{"compound": "WMgPb2O6", "space_group": "R-3", "system": "temperature: 600, bands: hse06, doping: 21", "method": "Boltzmann transport at a constant relaxation time (r2SCAN's bands fitted to HSE06's, with spin-orbit coupling)", "CRTA Seebeck coefficient α at a p-type doping level of 10²¹ cm⁻³ and 600 K [μV/K]": 87, "hole conductivity effective mass at p = 10²¹ cm⁻³ and 600 K [m0]": 0.86, "Nv*K* at 600 K for a hole density of 10²¹ cm⁻³": 2.4, "p-type PF_max (600 K, τ = 10 fs) [μW/(cm K²)]": 27.3, "best-axis power factor S²σ at optimal hole doping at 600 K for a relaxation time of 10 fs [μW/(cm K²)]": 32.0, "p-type power factor anisotropy at 600 K (best-axis peak over worst-axis value at the same doping)": 1.3}